DFT results

According to PBEsol, trigonal Ba3P2O2Se6 [P-3m1, trigonal] (-0.75% (0001) biaxial strain) has a calculated smallest direct gap of 0.780 eV.

According to revPBE0, tetragonal SnZn2GeP4 [I-4, tetragonal] (constrained to the Cd2SnGeP4 lattice) has a calculated smallest direct gap of 1.820 eV.